Computed values

| compound | space group | method | result |
|---|---|---|---|
| Zn₆Au₂Zr | C2/m | r2SCAN meta-GGA | resistivity–mean free path product along the worst axis 25.2 ×10⁻¹⁶ Ω m² |
| V₂O₃F₃ | C2 | r2SCAN+U | hole effective mass along the b axis 3.4 m_e |